First-principles data

Q: What does DFT-HSE06 give for BaCdCl4 in I4_1/a, tetragonal?
A: The theoretical Eg^dir is 5.51 eV.

Q: What does DFT-HSE06 give for CsInBr3 in P2_1/c, monoclinic?
A: The theoretical Eg^dir is 3.93 eV.

Task: estimate the DFT-HSE06 result for BeInGaSe4 in I-4, tetragonal.
Answer: theoretical Eg^dir 2.47 eV

Q: What does DFT-HSE06 give for RbSn2F5 in Cm?
A: The theoretical Eg^dir is 3.34 eV.

Q: What does DFT-HSE06 give for AsNS2F6 in C2/m, monoclinic?
A: The theoretical Eg^dir is 3.33 eV.

Q: What does r2SCAN+rVV10 give for Cs2NbSCl5 in I4mm, tetragonal?
A: The theoretical Eg^dir is 2.23 eV.

Task: estimate the DFT-HSE06 result for Ba2ZnCl6 in Fm-3m, cubic.
Answer: theoretical Eg^dir 5.13 eV

Q: What does DFT-HSE06 give for KTlO2 in R-3m, rhombohedral?
A: The theoretical Eg^dir is 2.20 eV.